| Formula | Symmetry | System | Functional | Result | measured |
|---|---|---|---|---|---|
| InBiBr6 | - | sheet | PBE+D3 | E$_{vac}$ − E$_{VBM}$ 7.12 eV | - |
| CaB6 | Pm-3m | (110) surface, 11.7 Å film | DFT (PBEsol) | work function Φ 5.13 eV | CaB6 (Pm-3m): work function = 2.86 eV (thermionic emitter) |
| In$_2$O$_3$ (indium(III) oxide) | C2/m | (100) face, 12.9 Å thick film | r²SCAN+D3(BJ) | electron affinity χ 5.38 eV | In2O3 (Ia-3): electron affinity = 4.5 eV |
| ZnSiN2 | R3m | Al substituting for Si, 1 in 7 | DFT (PBEsol) | a-axis lattice constant 3.059 angstrom; cell parameter along the c axis 15.54 angstrom; mean nearest-neighbor distance d$_{NN}$ of the dopant site 1.796 angstrom; relative variation of the volume per atom 0.327 % | - |
| PbSnSTe | Cm | - | DFT (PBE) | shortest interatomic distance 2.879 angstrom | - |
| Ta2O5 | Cmmm | (110) surface, 3.7 Å film | DFT (PBE) | calculated band gap 2.88 eV | bulk Ta2O5 (phase not stated): band gap = 4.0 eV (approximate) |
| Al$_2$In$_2$SiO$_8$ | C2/m | - | PBE+D3 | electron effective mass m* 0.32 m₀ | - |
| NbTiO$_4$ | Cmmm | (010) face, 10.1 Å thick film | DFT (r2SCAN) | calculated band gap 0.00 eV | - |